Task: estimate the DD-PBE0 on HSE06 geometries result for a vacancy on the Al sublattice in theta-alumina (charge -2, spin 1/2, on the Al site with 4 O at a mean 1.77 Å, about Cs symmetry, nucleus: Al with 6 O at 1.80 to 2.09 Å, part of the defect, 6.34 Å from the atom with the most spin) (remark: the isotropic part lacks core polarization).
Answer: isotropic ²⁷Al hyperfine coupling a -0.03 MHz and axial ²⁷Al hyperfine coupling b (A∥ = a + 2b) 0.07 MHz

Q: What does HSE06 on r²SCAN geometries give for an O atom (bonded to 3 In; 2.56 Å from the defect) at interstitial H (charge +1; as a hydroxyl; nearest metals In at 2.7 Å, In at 2.7 Å, In at 2.8 Å, In at 3.0 Å and In at 3.1 Å) in amorphous In-Ga-Zn-O (In:Ga:Zn = 4:1:1) (remark: such values missed their lab check; a learned potential made the glass; the structure isn't a minimum in HSE06; includes a lasting rearrangement of the glass)?
A: The quadrupole coupling C_Q of ¹⁷O is 5.22 MHz.

Q: What does r²SCAN+rVV10 give for an N atom (bonded to H, C and N) of intact adsorbed 1,2,4-triazole on Ru(0001) slab with H adatoms in threefold fcc sites at full monolayer coverage (0.99 nm⁻² coverage)?
A: The bond length N-H is 1.02 Å, the bond length N-C is 1.34 Å, the bond length N-N is 1.35 Å and the height above the adsorbate-free surface's top heavy atom is 3.2 Å.

Task: estimate the HSE06 ΔSCF result for a Si atom (bonded to 1 O at 1.64 Å and 3 Si at 2.32 to 2.40 Å; 0.6 Å into the Si0.75Ge0.25 from the Si0.75Ge0.25/SiO2 interface at the channel's lower face) in a stack of HfO2/SiO2 on (001) Si0.75Ge0.25 coherently strained to silicon (remark: atoms' shifts narrowly missed their lab check; one small model of the interface; the alloy is an ordered stand-in; the frozen core made Si's shifts 12% too large in test molecules).
Answer: core-level Si 2p binding-energy shift (relative to the mean line inside the Si0.75Ge0.25) 0.93 eV

Task: estimate the DD-r²SCAN + one-dimensional multiphonon theory with HSE06 coupling result for a vacancy on the P sublattice in zinc-blende indium phosphide (F-43m) (μ_tot(q = 0) = 1 μB, μ_tot(q = -1) = 0 μB) (remark: one charge is never the lowest (negative U); other routes probably dominate; such values missed their lab check badly, and real capture can be far faster).
Answer: direct multiphonon capture cross-section at 300 K (electron capture at charge 0) 2.8e-17 cm²

Q: What does rev-vdW-DF2 give for an adatom of Au on free-standing monolayer 1T-SnS2 (remark: not checked against measurements)?
A: The formation energy when neutral (from fcc Au) is 1.35 eV.

Q: What does DFT-HSE06 give for fluorine interstitial defect in a-In-Zn-O, In/Zn = 1/3 (fluoride site at q = -1, bond lengths F–Zn 2.04 and 2.36 Å, F–In 2.31 Å, EF at the CBM, referenced to ½F2) (remark: a learned potential made the glass; not checked against measurements; one site in one model)?
A: The formation energy (charge -1) is -2.88 eV.

Q: What does DFT-HSE06 give for TiPdGe (P-62m) (after r2SCAN structural relaxation)?
A: The ballistic conductance per area (across the (0001) plane) is 0.127 ×10¹⁵ S/m², the ballistic conductance per area (across the (10-10) plane) is 0.100 ×10¹⁵ S/m², the ballistic conductance per area (across the (11-20) plane) is 0.103 ×10¹⁵ S/m² and the ballistic conductance per area (across the (10-11) plane) is 0.123 ×10¹⁵ S/m².